fcc Sn; WC (remark: doubtful); density of states within about 0.4 eV of the Fermi level 0.464 states/eV per atom
ordered Mg0.75Hg0.25Se (space group P-43m); PBEsol; hole mass (harmonic mean over directions) 0.351 m_e; shear modulus (Hill average) 14.67 GPa; Young's modulus (Hill average) 39.97 GPa; elastic constant C11 59.47 GPa; elastic constant C12 42.98 GPa
BaMgTe2 (space group Cmcm); SevenNet-l3i5 (machine-learned potential); lowest optical phonon at the zone centre (negative if imaginary) -37.47 cm⁻¹
SnF3 (space group C2/m); r²SCAN+D3(BJ) (remark: without LO-TO splitting); highest zone-center phonon 529 cm-1